Simulation summary

With GGA-PBEsol, we obtain for N at the Σ5 (310)[001] symmetric tilt grain boundary in bcc W (one solute atom per 0.79 nm²) (remark: the same calculation in r2SCAN missed its lab check) a segregation energy at the most stable site, relative to an interstitial site in bulk W (negative = favorable segregation) of -2.38 eV.